monoclinic Nb4VC5 in #12 was studied in GGA-PBEsol, where its DOS within ~0.4 eV of E_F equals 0.418 states/eV per atom.
Within r²SCAN, orthorhombic Ti2Co3NiAl10 in #38 is found to have a DOS within ~0.4 eV of E_F of 0.416 states/eV per atom and an E_mix (ref. TiNi2Al5 and TiCo2Al5, both I4/mmm) of 0.594 meV per atom.
Cd substituting for Al (13-fold site) in LaIr2PdAl4 in R-3m (1 in 16) was studied in HSE03, where its DOS within ~0.4 eV of E_F equals 0.329 states/eV per atom.
Within r²SCAN, neutral Mn_i in rhombohedral MnIn2SnO6 in #146 (40-atom cell) is found to have a DOS within ~0.4 eV of E_F of 0.049 states/eV per atom, a spin polarisation in the vicinity of the Fermi level of -11.16 %, a net spin magnetic moment per cell of 24.17 μ_B and a max. atomic spin moment m_s of 4.297 μ_B.